Calculated properties

Formula & Space group & Functional & g(E$_{F}$) [per eV per atom] \\
\hline
ThZn$_{4}$Ga$_{3}$ & P4/mmm & r²SCAN & 0.20 \\